r²SCAN+rVV10 gives CaSb₂Te₄ (R3̄m, no. 166) a largest eigenvalue of κ_lat (r2SCAN, phonon BTE, T = 300 K) of 2.69 W/m·K.

r2SCAN meta-GGA gives CuGe₅Ni₄ScTi₄ (R3m, no. 160) (temperature: 300) a largest eigenvalue of κ_lat (r2SCAN, phonon BTE, T = 300 K) of 16.87 W/m·K, an isotopically pure average lattice thermal conductivity at 300 K (r2SCAN, BTE) of 16.12 W/m·K, a four-phonon scattering fraction for heat-carrying modes at 300 K from the Boltzmann transport equation with r2SCAN of 3.3 %, a mean free path above which phonons carry half of the heat at 300 K (Boltzmann transport, r²SCAN) of 52.9 nm, a κ_ph,a (300 K, r2SCAN BTE) of 16.87 W/m·K and a BTE-calculated b-direction phonon thermal conductivity κ_ph at 300 K in r2SCAN of 16.87 W/m·K.

r²SCAN+rVV10 gives Rb₃Re₄Te₁₀Tl (R3, no. 146) (temperature: 300) a largest eigenvalue of κ_lat (r2SCAN, phonon BTE, T = 300 K) of 0.20 W/m·K, an isotopically pure average lattice thermal conductivity at 300 K (r2SCAN, BTE) of 0.19 W/m·K, a four-phonon scattering fraction for heat-carrying modes at 300 K from the Boltzmann transport equation with r2SCAN of 21.0 %, a mean free path above which phonons carry half of the heat at 300 K (Boltzmann transport, r²SCAN) of 18.0 nm, a κ_ph,a (300 K, r2SCAN BTE) of 0.20 W/m·K and a BTE-calculated b-direction phonon thermal conductivity κ_ph at 300 K in r2SCAN of 0.20 W/m·K.

r²SCAN+rVV10 predicts that O₅RbTaTi (Pnma, no. 62) (temperature: 300) has a largest eigenvalue of κ_lat (r2SCAN, phonon BTE, T = 300 K) of 4.91 W/m·K, an isotopically pure average lattice thermal conductivity at 300 K (r2SCAN, BTE) of 2.89 W/m·K, a four-phonon scattering fraction for heat-carrying modes at 300 K from the Boltzmann transport equation with r2SCAN of 9.0 %, a mean free path above which phonons carry half of the heat at 300 K (Boltzmann transport, r²SCAN) of 14.7 nm, a κ_ph,a (300 K, r2SCAN BTE) of 2.53 W/m·K and a BTE-calculated b-direction phonon thermal conductivity κ_ph at 300 K in r2SCAN of 4.91 W/m·K.